Within r2SCAN, the (110) surface of La4Ni2Ru [I-42d] (no spin) is found to have a surface energy of 0.76 J/m^2.